First-principles data

| Compound | Space group | Method | Result | measured |
|---|---|---|---|---|
| trigonal PbSi3C2Ge2 | P3m1, #156 | rev-vdW-DF2 | ΔHf 0.26 eV atom⁻¹ | - |
| tetragonal In2CH2 | I-4m2, #119 | PBEsol | lowest ω_opt(Γ) (< 0 if imaginary) -143.8 cm-1 | - |
| rhombohedral ordered Li3Cd0.5Zn0.5 | R-3m, #166 | TPSS | volume per atom 17.3 Å3/atom | - |
| zinc oxide | - | HSE06@PBE | calculated direct gap Eg,dir 2.670 eV | band gap = 3.2 eV (bulk) |
| tetragonal ScInAl2As4 | I4/mmm, #139 | SevenNet-0 (machine-learned potential) | volume per atom 20.7 Å3/atom | - |
| rhombohedral Mg3InGaO6 | R3m, #160 | PBE | CBM effective mass 0.29 m_e | - |
| monoclinic C7Sn | Cm, #8 | MACE-MPA-0 (machine-learned potential) | volume per atom 10.7 Å3/atom | - |
| tetragonal CeAgCuGe2 | I-4m2, #119 | r2SCAN | magnetic moment 0.19 μB/atom | - |